[PBEsol] Fe2Se2S [C2]: volumetric mass density = 6.793 g/cc, nearest-neighbor distance averaged over all atoms = 2.266 Å, length of lattice vector a = 10.08 Å, b lattice parameter = 5.971 Å, unit-cell parameter c = 5.922 Å, angle β between the conventional lattice vectors a and c = 124.1 deg